monoclinic PtSnS4 [P2/m], (100)-plane biaxial strain: -0.5%
functional: PET-OMat-S+D3(BJ) (machine-learned potential)
strain-induced change in total energy: 0.529 meV atom⁻¹
mean in-plane normal stress in the tension-positive convention: -0.877 GPa

HfS3, nanosheet, +0.8% in-plane biaxial strain
functional: GGA-PBEsol
strain-induced change in total energy: 1.059 meV atom⁻¹
mean normal membrane stress (tension positive): 1.060 N/m

hexagonal Cu5Ca [P6/mmm], (0001)-plane biaxial strain: +0.5%
functional: PET-OMAD-S (machine-learned potential)
strain-induced change in total energy: 0.336 meV atom⁻¹
mean in-plane normal stress in the tension-positive convention: 0.750 GPa

monoclinic InTe [C2/m], (001)-plane biaxial strain: +0.75%
functional: PBE+D3(BJ)
strain-induced change in total energy: 0.589 meV atom⁻¹
mean in-plane normal stress in the tension-positive convention: 0.422 GPa

monoclinic Cd4SSe3 [Cm], [010] axis strained uniaxially by +3%
functional: MACE-MPA-0 (machine-learned potential)
strain-induced change in total energy: 2.920 meV atom⁻¹
uniaxial normal stress (compression negative): 1.069 GPa

trigonal SnZr2SrBa2O9 [P3m1], (0001)-plane biaxial strain: -1%
functional: GGA-PBE
strain-induced change in total energy: 2.872 meV atom⁻¹
mean in-plane normal stress in the tension-positive convention: -2.923 GPa

MoSSe, nanosheet, +2.4% in-plane biaxial strain
functional: PET-OMAD-S (machine-learned potential)
strain-induced change in total energy: 15.70 meV atom⁻¹
mean normal membrane stress (tension positive): 3.369 N/m

W3MoO12 [Pmm2], -4.5% biaxial strain in the (001) plane, other dimensions held
functional: PET-OMat-S (machine-learned potential)
strain-induced change in total energy: 102.4 meV atom⁻¹
mean in-plane normal stress in the tension-positive convention: -27.11 GPa

cubic YAgCs2Cl6 [Fm-3m], (001)-plane biaxial strain: -2%
functional: LDA
strain-induced change in total energy: 5.179 meV atom⁻¹
mean in-plane normal stress in the tension-positive convention: -1.577 GPa

trigonal Mg2GeO4 [P-3m1], [11-20] axis strained uniaxially by +0.8%
functional: PET-MAD-S 1.6+D3(BJ) (machine-learned potential)
strain-induced change in total energy: 0.318 meV atom⁻¹
uniaxial normal stress (compression negative): 1.195 GPa

rhombohedral FeCr3O6 [R3], (0001)-plane biaxial strain: -2%
functional: MACE-MPA-0 (machine-learned potential)
strain-induced change in total energy: 6.423 meV atom⁻¹
mean in-plane normal stress in the tension-positive convention: -5.640 GPa

monoclinic CaCH2O3Cl [C2/m], (001)-plane biaxial strain: -2%
functional: SevenNet-l3i5 (machine-learned potential)
strain-induced change in total energy: 4.036 meV atom⁻¹
mean in-plane normal stress in the tension-positive convention: -2.653 GPa